Compound; Space group; Method; Result
Al3HfNi; Pnma; r²SCAN; "mean Bader atomic volume of hafnium 17.0 Å^3; mean Bader atomic volume of nickel 27.6 Å^3; mean Bader atomic volume of aluminum 11.1 Å^3"
Mg9Ni4Sc11; Cmmm; r²SCAN; "mean Bader atomic volume of scandium 15.7 Å^3; mean Bader atomic volume of magnesium 18.8 Å^3; mean Bader atomic volume of nickel 33.8 Å^3"
O7SbSm3; Cmcm; r²SCAN; "mean Bader atomic volume of samarium 15.3 Å^3; mean Bader atomic volume of antimony 9.1 Å^3; mean Bader atomic volume of oxygen 14.2 Å^3"
Ir2O12Sr7Yb; R32; r²SCAN; "mean Bader atomic volume of strontium 16.3 Å^3; mean Bader atomic volume of ytterbium 13.5 Å^3; mean Bader atomic volume of iridium 12.3 Å^3; mean Bader atomic volume of oxygen 13.9 Å^3"